tetragonal Y6Pd2LiHg3 [No. 107] by HSE06 hybrid DFT => cell volume per atom 24.1 Å^3/atom
tetragonal TaAgZnIn [No. 99] by HISS => theoretical electronic band gap 0.00 eV
tetragonal CaCdGe [No. 129] by GGA-PBEsol => theoretical electronic band gap 0.00 eV
InB3As2Sb2 [P-4m2] by PET-MAD-S 1.6 (machine-learned potential) => second-order elastic constant C44 72.86 GPa, isotropic Poisson ratio (VRH) 0.223, Vickers hardness (empirical model) 9.252 GPa, longitudinal acoustic velocity (polycrystalline average) 5.405 km/s, transverse wave speed cT in a polycrystalline solid 3.228 km/s, elastic-constant Debye temperature TD 398.0 K
trigonal RaCd2As2 [No. 164] by AM05+SOC => theoretical electronic band gap 0.00 eV
monoclinic HfTeS4 [No. 12] by DFT-LDA (remark: doubtful) => electron band mass 0.37 m₀
LuRu [Pm-3m] by GGA-PBEsol => D(E) averaged from about 0.4 eV below to about 0.4 eV above EF 1.001 states/eV per atom, G_Hill 58.20 GPa, Hill Young's modulus EH 153.5 GPa, second-order elastic constant C11 233.6 GPa, second-order elastic constant C12 94.61 GPa, second-order elastic constant C44 51.69 GPa
tetragonal PtAg8 [No. 139] by r2SCAN-L => E_form -0.02 eV atom⁻¹
tetragonal TiTa2Ru3 [No. 123] by MS-PBEl => cell volume per atom 15.2 Å^3/atom
cubic MgNbZn2 [No. 225] by GGA-PBEsol => D(E) averaged from about 0.2 eV below to about 0.2 eV above EF 0.971 states/eV per atom, average Fermi velocity 2.839 10⁵ m/s, G_Hill 26.83 GPa, Hill Young's modulus EH 74.26 GPa, second-order elastic constant C11 113.6 GPa, second-order elastic constant C12 103.0 GPa
orthorhombic TiMo5 [No. 65] by r2SCAN meta-GGA => D(E) averaged from about 0.2 eV below to about 0.2 eV above EF 0.444 states/eV per atom
tetragonal ordered Mg0.75Cd0.25At2 [No. 121] by DFT-LDA => E_form -0.84 eV atom⁻¹